rev-vdW-DF2 predicts that W in place of one Al atom in the top plane of the Al-terminated θ-CuAl2(001) surface has a z(W) − z(top atoms of clean surface) of -0.19 Å, a shift of W from its lattice site of 0.29 Å, a W–Al nearest-neighbour distance of 2.64 Å, a W–Cu nearest-neighbour distance of 2.84 Å, a Bader net atomic charge Q(W) of -2.05 e and a greatest distance moved by a host atom of 1.10 Å.

HSE06-D3(BJ)//r2SCAN+rVV10 predicts that the reaction N-H* + MoO2Cl2 → N-MoO2Cl* + HCl at a full inhibitor layer of acetic acid (bound by AcOH + NH2* → C2H3O2* + NH3; 4.3 per nm²), less one molecule per cell, on amorphous Si3N4 with 4.3 NH2 and 4.3 NH per nm² (1.16 nm² cell) (remark: not checked against measurements; its edge-sharing tetrahedra may be unusually reactive; one patch of a glass that a learned potential made; the slab has a lower form) has an apparent activation energy relative to the separated reactants of -0.23 eV, an E_a from the adsorbed state of 1.18 eV, a ΔE, separated reactants → adsorbed products of -0.61 eV and an E(separated products) − E(separated reactants) of -0.22 eV.

r2SCAN+rVV10 gives the reaction Si-Si + H2O → Si-OH + H-Si of one molecule with one Si-Si bond in hydrogenated amorphous silicon carbide (SiC:H) with 42% H (modelled as Si40C44H60) (at one 2.41 Å bond picked as typical, with the attacked Si bonded to 3 C and 1 Si, and the leaving Si to 3 C and 1 Si at angles of 100°, 104° and 118° to the bond) (remark: not checked against measurements; the glass is a bond-switching model) an energy of the unreacted molecule adjacent to the bond vs. the isolated molecule and guest-free glass of -0.02 eV.

RPBE gives an adsorbed Ru monomer on S-modified Ir(111) (¼ ML S) (remark: not checked against measurements; functionals disagree on its spin; the added element's arrangement is assumed) a ΔE_hop, easy direction of 0.413 eV.

DFT (r2SCAN) gives a Zn atom (bonded to 4 O; 2.93 Å from the defect) at interstitial H (charge -1; as H on metal; nearest metals Ga at 1.6 Å, Ga at 2.4 Å, Zn at 2.4 Å, Zn at 2.9 Å and In at 3.2 Å) in amorphous In-Ga-Zn oxide (In:Ga:Zn = 5:1:6) (remark: such values missed their lab check; a learned potential made the glass; usually not the lowest form at this charge) an electric quadrupole interaction constant C_Q(⁶⁷Zn) of 29.3 MHz and an electric field gradient asymmetry parameter of 0.49.

DFT (r2SCAN) predicts that brittle cleavage parallel to the (100) crystallographic plane of cubic Si in Fd-3m (cut between atomic planes 1.36 Å apart) (remark: not checked against measurements) has a work of cleavage into two relaxed (1×1) surfaces of 4.69 J m⁻², an unrelaxed cleavage energy (total for both faces) of 4.86 J m⁻², a maximum traction under rigid separation of 34.0 GPa, a separation δ at maximum traction of 0.6 Å and an unrelaxed cleavage energy per broken bond of 2.24 eV.

r2SCAN+rVV10 predicts that carbon-doped penta-PdSe2 monolayer, carbon on the selenium site, free-standing (remark: such values missed their lab check) has an ε(-/0) − E_v of 1.73 eV, an E_c − ε(-/0) of -0.12 eV and a (0/-1) transition level referenced to vacuum of -3.88 eV.

r2SCAN on r2SCAN+rVV10 geometries predicts that a surface Cu atom (bonded to 9 Cu, and to Cl of the adsorbate; level with the adsorbate-free surface's top heavy atom; one of 4 alike) beside reacted POCl3 (split into Cl2OP (on Cu) and Cl (on Cu)) on pristine Cu(111) (coverage 1.14 per nm²) (remark: other products may be lower) has an atoms-in-molecules (AIM) charge on Cu in the ground state of 0.14 e, a Bader atomic charge q(Cu) in the core-hole final state, hole charge counted of 0.64 e and a range of initial-state Cu 2p3/2 core-level shifts among like atoms (max − min) of 0.07 eV.